Simulation summary

[harmonic transition-state theory on optB88-vdW//rev-vdW-DF2] the reaction AlH(Cp)* → AlH* + (Cp)* on Al-terminated NiAl(100) (remark: the same calculation in rev-vdW-DF2 missed its lab check on barriers; the barrier may be far too high, as the path may not begin at the reactant's lowest pose; no saddle, as the path falls straight to the products): log10 of the backward rate constant in s⁻¹ (300 °C, per site at unit coverages) = 1.9
[rev-vdW-DF2] bare Ru(0001), band of the symmetric C-H stretch of CH3 bonded to three Ru (one mode per cell) at the reacting site after the step GaMe3 → GaMe2* + Me*, 1.0 nm² cell (remark: not checked against measurements; the product may have lower forms): infrared intensity (per cell, field normal to the surface) = 0.0 km/mol
[BEEF-vdW on rev-vdW-DF2 geometries] adsorbate-free rutile-type TiO₂(110), ordered monolayer of the thiol C6HF5S (R-SH → RS* + H*, R = pentafluorophenyl, H* on a surface anion), 3.49 molecules per nm², 2 per cell (remark: not checked against measurements; sensitive to the slab's thickness; not every molecule is bonded to the surface; protons moved, so the layer isn't quite the equation's product): reaction energy per molecule (from the uncoated surface and the gas, negative if favourable) = -0.73 eV
[RPBE on rescaled r²SCAN geometries] VSi₂ [P6₂22], unsupported 2.32-nm-thick nanosheet with (0001) faces, made, 11 atomic layers (remark: not checked against measurements): excess energy over the bulk crystal (0 K) = 0.133 eV/atom, excess energy per nominal surface area (0 K) = 1.93 J/m²
[hybrid DFT (HSE06)] ZrSiO₄ [I4₁/amd], P_Si-F_O, charge -1, spin 1/2, about C1 symmetry, nucleus: P with 3 O at 1.62 to 1.65 Å, part of the defect, 3.06 Å from the atom with the most spin (remark: this charge is never the stable one; the isotropic part lacks core polarization): principal ³¹P hyperfine value (smallest in size) = 245 MHz, principal ³¹P hyperfine value (middle in size) = 262 MHz, principal ³¹P hyperfine value (largest in size) = 287 MHz
[harmonic transition-state theory on optB88-vdW//rev-vdW-DF2] the reaction Mo(CH3C(O)CC(CH3)O)(acac)* → Mo(acac)* + CH3C(O)CC(CH3)O* on Mo(110) precovered with 11.4 O per nm², 1.75 nm² cell, acac: acetylacetonate (remark: the same calculation in rev-vdW-DF2 missed its lab check on clean surfaces' barriers; the layer has a lower arrangement that the search missed; the layer rearranges into a higher form than its reference, and a lower one may exist; the barrier may be too low, as DFT didn't follow the whole path): log10 of the backward rate constant in s⁻¹ (300 °C, per site at unit coverages) = -11.5
[PBEsol ΔSCF on HSE06 geometries] nitrided SiO₂/4H-SiC(11-20), N atom (bonded to 1 C at 1.56 Å and 2 Si at 1.77 to 1.80 Å; bonded to the added C; 1.1 Å into the 4H-SiC from the interface) at C on Si's site (charge 0; 2.3 Å into the 4H-SiC from the interface) in a stack (remark: atoms' shifts narrowly missed their lab check; one small model of the interface): core-level N 1s binding-energy shift (relative to the same atom without the defect) = 0.37 eV, initial-state part of the N 1s shift (relative to the same atom without the defect) = 0.54 eV, final-state (screening) part of the N 1s shift (relative to the same atom without the defect) = -0.17 eV
[PBEsol on r²SCAN+rVV10 geometries] Ruddlesden-Popper Sr5Ti4O13 with 1 La for Sr and 1 Na for Sr in 2 formula units, lowest arrangement found, stress-free, space group P1, the ideal Ruddlesden-Popper cell's axes a ≤ b (remark: this method missed its lab check): optical permittivity along a = 5.76, optical permittivity along b = 5.76, optical permittivity along c = 5.32
[DFT (r2SCAN)] Co at the Mo(110)/TiN(001) coincidence interface, substituting for Mo 1.0 Å from the interface plane, one solute atom per 0.84 nm², matched at 12:10 surface cells, rotated by 26.2°, TiN strained by -1.9% and -4.1% (remark: not checked against measurements; an idealized interface, with no sites tried inside the TiN): segregation energy from a substitutional site in bulk Mo (negative if bound) = -0.36 eV
[DFT (r2SCAN)] amorphous GaZnO_x (Ga/Zn = 2/1), O atom (bonded to 1 Ga and 2 Zn; 2.91 Å from the defect) at an O vacancy (charge 0; the missing O was bonded to 2 Ga and 1 Zn; nearest metals Ga at 1.6 Å, Zn at 1.8 Å, Ga at 2.3 Å, Ga at 2.5 Å and Zn at 3.4 Å) (remark: not checked against measurements; a learned potential made the glass; with the core hole its sign may differ): initial-state O 1s binding-energy shift (relative to its element's mean in the defect-free film) = -0.92 eV, initial-state O 1s binding-energy shift (relative to the same atom without the defect) = -0.04 eV
[DFT (r2SCAN)] wurtzite AlN, Hᵢ-C_N, charge +4, C1 symmetry, atom: the defect's C, with 1 H, 2 N and 2 Al as neighbours (remark: the structure may be metastable in r2SCAN): on-site force constant (stiffest axis, with all other atoms held) = 53.8 eV/Å², on-site force constant (middle axis, with all other atoms held) = 28.2 eV/Å², on-site force constant (softest axis, with all other atoms held) = 12.3 eV/Å²
[hybrid DFT (HSE06)] ferroelectric LiTaO₃ [R3c], Agᵢ defect: distance from the Ag atom to its nearest neighbour, O (charge +5) = 1.97 Å